Calculated properties

Formula	Symmetry	Case	Theory	Result	observed
ordered In0.5Al0.5Sb	P-4m2, No. 115	ε_[001] = +1.6%, uniaxial	PBE	lowest optical-branch frequency at the BZ center (negative for an imaginary mode) 52.53 cm^-1	-
BaCaC2O6	R-3m, No. 166	-	PBEsol	lowest optical-branch frequency at the BZ center (negative for an imaginary mode) -105.3 cm^-1; direction-averaged optical dielectric constant 2.848; direction-averaged n(0) 1.688; ne − no -0.202	BaCaC2O6 (alstonite): refractive index = 1.6717 (at 589 nm, greatest principal value)